DFT results

Crystal  Space group  System  Method  Remark  Result
WN  P6_3/mmc, hexagonal  In dopant on a W site (site 2 of 2), 1 in 16  PBEsol  -  electronic density of states near the Fermi level (within about 0.4 eV) 0.319 states/eV per atom
CaN2  I4/mmm  neutral H interstitial, 24-atom cell  r2SCAN  -  electronic density of states near the Fermi level (within about 0.4 eV) 0.437 states/eV per atom
B2 YZn  Pm-3m  -  SCAN  doubtful  electronic density of states near the Fermi level (within about 0.4 eV) 0.784 states/eV per atom
Zr2MoW3N6  Cm, monoclinic  -  BLYP  -  electronic density of states near the Fermi level (within about 0.4 eV) 0.292 states/eV per atom
Sc2BC2  I4/mmm, tetragonal  neutral N at an interstitial site, under -0.75% of biaxial strain in the (001) plane, 25-atom cell  PBEsol  -  electronic density of states near the Fermi level (within about 0.4 eV) 0.266 states/eV per atom
ScInZr2N4  R3m, rhombohedral  -  PBEsol  -  electronic density of states near the Fermi level (within about 0.4 eV) 0.175 states/eV per atom
NbSi2C3  P3m1, trigonal  Y dopant on a Nb site, 11.1% Y  PBE  -  electronic density of states near the Fermi level (within about 0.4 eV) 0.301 states/eV per atom
fluorite-type CoSi2  Fm-3m  Ag substituting for Co, 1 in 8  PBE  -  electronic density of states near the Fermi level (within about 0.4 eV) 0.302 states/eV per atom
CaPbGe  F-43m, cubic  -  PBE  -  electronic density of states near the Fermi level (within about 0.4 eV) 0.579 states/eV per atom
SnGe6C  P3m1  neutral Ge vacancy (site 6 of 6), 32-atom cell  PBEsol  -  electronic density of states near the Fermi level (within about 0.4 eV) 0.154 states/eV per atom
TiMoSe4  P-6m2, hexagonal  Nb dopant on a Ti site, 25% Nb  r2SCAN  -  electronic density of states near the Fermi level (within about 0.4 eV) 0.331 states/eV per atom
BaSrRu2O6  Imm2, orthorhombic  neutral Ru-site vacancy, 30-atom cell  r2SCAN  -  electronic density of states near the Fermi level (within about 0.4 eV) 0.217 states/eV per atom; degree of spin polarisation around E_F -19.86 %; net magnetic moment of the simulation cell (spin only) 11.97 μ_B; highest spin moment of any atom 1.340 μ_B
HfNbSnS6  P3m1, trigonal  neutral S-site vacancy (site 1 of 6), 36-atom cell  PBE+D3(BJ)  -  electronic density of states near the Fermi level (within about 0.4 eV) 0.265 states/eV per atom
Rh2Al5  P6_3/mmc, hexagonal  neutral Rh-site vacancy (9-fold site), 28-atom cell  PBE  -  electronic density of states near the Fermi level (within about 0.4 eV) 0.219 states/eV per atom
Ti2TaNbRu4  R-3m, rhombohedral  Zr dopant on a Nb site, 1 in 4  PBEsol  -  electronic density of states near the Fermi level (within about 0.4 eV) 1.029 states/eV per atom
NbWS4  Pm, monoclinic  -  PBE+D3(BJ)  -  electronic density of states near the Fermi level (within about 0.4 eV) 0.365 states/eV per atom
PtTe2  P-3m1  As substituting for Te, 1 in 18  PBE  -  electronic density of states near the Fermi level (within about 0.4 eV) 0.363 states/eV per atom
CuSn3O4  P4mm, tetragonal  Bi dopant on a Cu site, 1 in 4  LDA  doubtful: the average over energy may be far from the value at the Fermi level itself, and can even change the other way  electronic density of states near the Fermi level (within about 0.4 eV) 0.114 states/eV per atom
PdCd3  Pm-3m, cubic  Pt dopant on a Pd site, 1 in 8  PBEsol  -  electronic density of states near the Fermi level (within about 0.4 eV) 0.325 states/eV per atom
Hf3S2Se3Te  P3m1, trigonal  As dopant on a S site (site 2 of 2), 1 in 8  optB88-vdW  doubtful: the average over energy may be far from the value at the Fermi level itself, and can even change the other way  electronic density of states near the Fermi level (within about 0.4 eV) 0.183 states/eV per atom
MoSi2-type AlAu2  I4/mmm, tetragonal  -  PBEsol  -  electronic density of states near the Fermi level (within about 0.4 eV) 0.274 states/eV per atom
AuInGe2N4  I-4, tetragonal  Mg dopant on an In site, 1 in 4  r2SCAN  doubtful  electronic density of states near the Fermi level (within about 0.4 eV) 0.140 states/eV per atom
AlBSb2  P3m1  -  PBEsol  -  electronic density of states near the Fermi level (within about 0.4 eV) 0.129 states/eV per atom
Hf5TiN6  P4/mmm, tetragonal  Zr dopant on a Hf site (site 1 of 3), 20% Zr  PBEsol  -  electronic density of states near the Fermi level (within about 0.4 eV) 0.338 states/eV per atom
Pt3SiGe  Cmcm, orthorhombic  -  PBEsol  -  electronic density of states near the Fermi level (within about 0.4 eV) 0.388 states/eV per atom
Ge2SbAuTe5  P3m1  Bi substituting for Ge (site 1 of 2), 1 in 8  optB88-vdW  -  electronic density of states near the Fermi level (within about 0.4 eV) 0.497 states/eV per atom
C15 HfW2  -  Re dopant on a W site, 1 in 16  PBEsol  -  electronic density of states near the Fermi level (within about 0.4 eV) 0.441 states/eV per atom
YCoGa5  P4/mmm  Fe substituting for Co, 1 in 4  PBE  -  electronic density of states near the Fermi level (within about 0.4 eV) 0.359 states/eV per atom
Pd5CdSe  P4/mmm, tetragonal  neutral Pd-site vacancy (12-fold site), 28-atom cell  PBE  -  electronic density of states near the Fermi level (within about 0.4 eV) 0.409 states/eV per atom
Hf2ZrSe3Te3  P3m1  Cl substituting for Te (site 1 of 3), 16.7% Cl  r2SCAN+D3(BJ)  -  electronic density of states near the Fermi level (within about 0.4 eV) 0.242 states/eV per atom
B1 AlAs  -  Hg dopant on an Al site, 1 in 16  r2SCAN+SOC  -  electronic density of states near the Fermi level (within about 0.4 eV) 0.351 states/eV per atom
SnGe9  R3m, rhombohedral  In dopant on a Sn site, 1 in 4  GFN1-xTB (tight binding)  -  electronic density of states near the Fermi level (within about 0.4 eV) 0.101 states/eV per atom